Calculated properties

intermetallic Ta₂AuAl (100) surface in I4/mmm, 5.8 Å thin film by r2SCAN+SOC → calculated band gap 0.00 eV
hafnium manganese oxide HfMn₂O₃ in P6̄2c by LDA → net moment 1.20 μB/atom
L12 GeNi₃ in Pm3̄m, Ga(Ge) defect, substituted fraction x = 1/8 by r2SCAN → density of states within about 0.4 eV of the Fermi level 0.705 states/eV per atom
Sc4Ir2Rh in R-3m, (10-11) surface, 7.6 Å film by HSE06 → work function 3.01 eV
ordered Hf₀.₅Ti₀.₅Ga₂Al₃ in I4̄2m by r2SCAN+D3(BJ)-ATM (remark: doubtful: the cell and its end members may not have kept one structure) → energy of mixing from HfGa2Al3 and TiGa2Al3 in the P-4m2 structure 6.424 meV/atom
BrHSZr, S(Br)× defect in a sheet, 48-atom host supercell by HLE17 → net spin moment of the cell 1 μB, largest spin moment on one atom 0.058 μB
B8 aluminium phosphide (112̄0) surface, 7.2 Å thin film by HSE06 → ionization energy 6.25 eV
intermetallic Fe₄Pd₅ (100) surface in I4/mmm, 8.0 Å thin film by PBEsol → work function 4.65 eV
SiSn in I213, (110) surface, 10.1 Å film, hydrogen-capped by r2SCAN → surface energy relative to the bulk and H2 molecules 0.289 J/m²
intermetallic Nb₃Ir₄Zn in P4/mmm by PBEsol → elastic constant C33 364.0 GPa, elastic constant C44 141.0 GPa, Poisson's ratio (Hill average) 0.324, longitudinal speed of sound in a polycrystal 5.129 km/s, transverse speed of sound in a polycrystal 2.619 km/s, elastic Debye temperature 353.7 K
ordered In₃Ga₆As₁.₅Sb₆.₅Bi in P3, large pair separation by LDA (remark: doubtful: it includes the strain energy of another functional's geometry) → interaction energy of the pair (negative for attraction) -0.036 eV
UCuSb2 in P4/nmm, (101) surface, 7.8 Å film by HSE06 → density of states within about 0.2 eV of the Fermi level 0.308 states/eV per atom, spin polarisation near the Fermi level 6.86 %, largest spin moment on one atom 2.607 μB
Ru3Co2RhAl6 in Cmmm by PET-OMat-S (machine-learned potential) → volume 13.0 Å³/atom
MgBiS2Br in C2/m, (100) surface, 6.3 Å film by vdW-DF-C09 (remark: doubtful: it includes the strain energy of another functional's geometry) → surface energy 0.68 J/m2
CuIn6Sb2 in P-62m by MACE-MPA-0 (machine-learned potential) → lowest optical phonon at the zone centre (negative if imaginary) 13.77 cm⁻¹
KNaRu2O6 in C2/c by HISS (remark: not the ground state; doubtful) → mean electron mass 3.97 m_e
intermetallic Mg₂PtSn in P4/mmm by revTPSS → density of states within about 0.4 eV of the Fermi level 0.360 states/eV per atom
intermetallic Rh₂PtIn (100) surface in I4/mmm, 8.0 Å thin film by r2SCAN → mean distance to the nearest neighbour 2.705 Å, distance between the film's outermost nuclei 6.434 Å, shortest distance between two atoms 2.670 Å
intermetallic LaAuSn in F4̄3m by PBEsol → volume 27.2 Å³/atom
lanthanum zinc vanadium oxide La₂ZnVO₆ in R3̄, (112̄0) facet, 5.6 Å thin film by HSE06 → electron affinity 2.08 eV
platinum(IV) sulfide in P6₃mc, nanosheet, 1 layer thick by r2SCAN+D3(BJ) → share of 589 nm light that the free film absorbs 2.247 %, share of 193 nm light that the free film absorbs 4.308 %
Hf4PdCu in P4/mmm, (110) surface, 11.2 Å film by HSEsol → calculated band gap 0.00 eV
ordered AlP₀.₃₇₅As₀.₅Sb₀.₁₂₅ in Pm, Al(Sb)× defect, 64-atom cell, chemical potentials of the pure elements by HSE06 → defect formation energy 2.28 eV
ordered Rb₁.₅K₀.₅ZnGe in Pm, Cs(Rb) defect (site 3 of 3), substituted fraction x = 1/12 by HSE06 (remark: doubtful: it includes the strain energy of another functional's geometry) → substitution energy 0.02 eV
intermetallic AuBi, (110) slab, around 10 Å in thickness by HISS+SOC → calculated band gap 0.00 eV
InGa6As7 in I-4m2, neutral In-on-As antisite (site 1 of 4), 28-atom cell, from the pure elements by PBEsol → defect formation energy 2.26 eV
ordered BaSi₀.₇₅Ge₀.₂₅N₂ in P4̄ by PBEsol+D3(BJ) → mean electron mass 0.97 m_e
t-lanthanum orthoniobate, Hf(Nb) defect, x_Hf = 25% by r2SCAN+D3(BJ) → net spin moment of the cell 1 μB, largest spin moment on one atom 0.137 μB
yttrium gold aluminum silicide YAu₂Al₄Si in P4/nmm, In(Au) defect (5-fold site), substituted fraction x = 1/8 by HSE06 → density of states within about 0.4 eV of the Fermi level 0.172 states/eV per atom
intermetallic Fe₅Co₃PtNi (110) surface in P4mm, 3.8 Å thin film by r2SCAN → surface energy 2.36 J/m2
CuGePSe in R3m by OFR2 (remark: doubtful: it includes the strain energy of another functional's geometry) → energy of formation -0.17 eV/atom
molybdenum cobalt silicide MoCo₃Si₄ in R3, Ga(Si) defect (next to 6 Co, 1 Mo and 6 Si), substituted fraction x = 1/16 by r2SCAN-L (remark: doubtful: it includes the strain energy of another functional's geometry) → substitution energy 0.41 eV